orthorhombic Sr2Au (Pnnm, #58) was studied in PBEsol, where its bulk modulus equals 23 GPa.
Within PBEsol, hexagonal Ti2CuAl3 (P63/mmc, #194) is found to have a volume of 14.9 Å³/atom.
A (010)-oriented surface of monoclinic NaSnF2Cl (P21/m, #11) (film thickness 9.9 Å) was studied in r2SCAN, where its theoretical band gap equals 4.18 eV.
A neutral Rb-on-Ag antisite in Rb2AgCrCl6 (Fm-3m) (40-atom cell, from the pure elements) was studied in r2SCAN, where its formation energy equals -2.18 eV.
Within PBEsol, rhombohedral Sc2AsSe (R-3m, #166) is found to have a volume of 19.8 Å³/atom.
hexagonal LaRhP (P63/mmc, #194) was studied in r²SCAN-L, where its density of states within about 0.2 eV of the Fermi level equals 0.875 states/eV per atom.
The (110) surface of Sr2CaBN3 (P4/mmm) (7.8 Å film) was studied in HISS, where its theoretical smallest direct gap equals 2.069 eV.
Mg2Cd2S3Se (Pmmm) was studied in HSE06, where its formation energy equals -1.03 eV/atom.
Within v2-sregTM, a (100) surface slab of Ta3V2C5 (thickness ≈ 9 Å, indexed as {211} in the underlying cubic cell, Hf substituted for the outermost Ta) is found to have a work function of 3.73 eV.
Within r²SCAN+rVV10, Re substituting for Mn (site 1 of 2) in ZnMnSiO5 (P-1) (1 in 4) (remark: not the ground state) is found to have a net spin moment of the cell of 12 μB and a largest spin moment on one atom of 3.284 μB.
In experiments on bulk GeO2 (rutile, P42/mnm), the band gap is 4.68 eV. The (100) surface of GeO2 (Pnma) (4.8 Å film) was studied in GW (G₀W₀@r²SCAN), where its theoretical smallest direct gap equals 6.199 eV.
A (100)-oriented surface of tetragonal ordered Zr0.75Ti0.25N (I4/mmm, #139) (film thickness 4.5 Å) was studied in r2SCAN, where its mean distance to the nearest neighbour equals 2.170 Å, its distance between the film's outermost nuclei equals 2.447 Å and its shortest distance between two atoms equals 2.115 Å.
Within r2SCAN, a (100)-oriented surface of tetragonal Hf2Co2In (P4/mbm, #127) (film thickness 7.1 Å) is found to have a surface energy of 1.95 J/m2.
A (100)-oriented surface of monoclinic LaAuO3 (P21/m, #11) (film thickness 15.3 Å) was studied in BEEF-vdW, where its ionization energy equals 4.54 eV.
A neutral Yb vacancy in YbRu2Ge2 (I4/mmm) (25-atom cell) was studied in OFR2, where its density of states within about 0.4 eV of the Fermi level equals 0.583 states/eV per atom.
Within HSE06, gallium substituting for indium (GaIn) (site 1 of 4) in a sheet of ordered InSe0.75S0.25 (12.5% Ga substitution) is found to have an ionization energy of 6.52 eV.